When a neutral Rh vacancy (VRh) in TiRhCu4 intermetallic (space group F-43m) (24-atom supercell, referenced to the pure elements) is calculated with DFT (PBEsol), the formation energy is 2.59 eV. We ran hybrid DFT (HSE06) on neutral Sc on the Cu site (ScCu) in ScNi4Cu intermetallic (space group F-43m) (supercell of 24 atoms) and found that its density of states within about 0.4 eV of the Fermi level is 0.523 states/eV per atom.